Simulation summary

The etch step (*O)3Si(CH3) + HCl(g) → (*O)2SiCl(CH3) + *OH (HCl breaking the Si-O back bond) on amorphous SiO$_2$ functionalized with Si-CH$_3$ at 4.1 groups per nm² (at the Si that starts bonded to O at 1.62, O at 1.64, O at 1.67 and C at 1.85 Å, whose 1.62 Å bond breaks, 1.45 nm² cell) was studied in r2SCAN+rVV10 (remark: one patch of a glass that a learned potential made; one site of one small amorphous model), where its theoretical pre-reaction bandgap of the thin slab with surface states equals 6.14 eV.